DFT results

HSE06 gives orthorhombic NiTe₂ (nickel ditelluride) [Cmcm, orthorhombic] (remark: doubtful: it includes the strain energy of another functional's geometry) an energy relative to the R3̄m phase of 41.66 meV atom⁻¹. HSEsol predicts that NiO [Fm-3m] (+0.8% biaxial strain in the (001) plane) (remark: not the ground state) has a magnetic moment of 1.0 μ_B/atom. SCAN predicts that monoclinic Sc₃GaAl₂N₆ (scandium gallium aluminum nitride) [Cm, monoclinic] (+0.8% uniaxial strain along [001]) has a hole conductivity effective mass (directional harmonic mean) of 0.629 m0, a strain energy per atom of 0.592 meV atom⁻¹ and an applied uniaxial stress (σ > 0 for tension) of 2.131 GPa. rev-vdW-DF2 predicts that rhombohedral lanthanum aluminum oxide (+1% biaxial strain in the (10-10) plane) has a computed minimum direct band gap of 3.900 eV. Experimentally, unstrained LaAlO3 (perovskite, R-3c) has a band gap of 5.6 eV. PBEsol+DMFT predicts that orthorhombic Ru-Ni-Cu compound RuNi₃Cu₄ [Cmm2, orthorhombic] (+2.25% shear strain between [010] and [100]) has a largest local d moment surviving at long times in the paramagnet of 0.438 Bohr magnetons, a largest instantaneous d-shell moment m_inst of 1.519 Bohr magnetons and a quasiparticle mass enhancement factor m*/mb of 1.778. r2SCAN+D3(BJ) gives monoclinic C₁₂Cl₈N₄S₂ [C2/m, monoclinic] (at 2 GPa) an atomic volume of 15 A^3/atom. LDA predicts that HfZrTiN3 [P21/m] has a density of states N(E) averaged over approximately EF ± 0.4 eV of 0.354 states/eV per atom. PET-OMat-S (machine-learned potential) gives tetragonal NbCo₄Ge₃ (niobium cobalt germanide) [I4/mmm, tetragonal] a lowest optical phonon frequency at Γ (imaginary shown as negative) of 92.78 cm^-1. MS-PBEl predicts that triclinic SrCaTi₄O₁₀ (strontium calcium titanium oxide) [P1, triclinic] has a computed minimum direct band gap of 3.517 eV. BLYP predicts that rhombohedral AgTlO₂ (silver thallium oxide) [R3̄m, rhombohedral] has a lowest optical phonon frequency at Γ (imaginary shown as negative) of 65.86 cm^-1. r²SCAN predicts that tetragonal Li₃SbS₄ (lithium tetrathioantimonate) [I4/mmm, tetragonal] (at 3 GPa) (remark: doubtful: the average over energy may be far from the value at the Fermi level itself, and can even change the other way) has a density of states N(E) averaged over approximately EF ± 0.2 eV of 0.444 states/eV per atom. HSE06 predicts that cubic CaF₂ (calcium difluoride) [Fm3̄m, cubic] (+3% biaxial strain in the (110) plane, other dimensions held) has a me* of 0.55 m0. AM05 gives cubic Be-Fe-Sn compound Be₄FeSn [F4̄3m, cubic] a computed band gap of 0.4 eV. r²SCAN predicts that hexagonal Hf₄ScGaN₂ (hafnium scandium gallium nitride) [P6̄m2, hexagonal] (-1% uniaxial strain along [1-100]) has an a of 3.200 Å, a unit cell dimension c of 14.67 Å, a ρ of 10.87 g/cm^3, an average nearest-neighbor distance of 2.426 Å, a minimum distance from Hf to its nearest neighbors of 2.209 Å and a longest center-to-vertex distance in the Hf coordination polyhedron of 2.271 Å. HSE06 predicts that tetragonal FeAu₄PdSb (iron gold palladium antimonide) [P4/mmm, tetragonal] (remark: not the ground state) has a computed band gap of 0.0 eV. PBEsol predicts that cubic Sc₂Hg₃Sb₄ (scandium mercury antimonide) [P4̄3m, cubic] (+3.6% uniaxial strain along [110]) (remark: doubtful: the gap is so narrow that the bands may be inverted) has a hole conductivity effective mass (directional harmonic mean) of 0.105 m0.